Simulation summary

## dried amorphous SiO2, with strained, exposed Si and 1.4 free OH per nm², Si atom (bonded to 2 N and 2 C) of intact adsorbed SiMe2(NMe2)2, coverage 0.69 per nm²
r2SCAN on r2SCAN+rVV10 geometries results
remark: one small patch, and a learned potential made the glass; the surface is metastable, as it has a lower form
atoms-in-molecules (AIM) charge on Si in the ground state: 2.91 e
Bader charge on core-ionised Si, counting the hole's positive charge: 2.32 e
increase in the adsorbate's Bader electron population with the core hole (an overestimate of the charge transfer): 0.08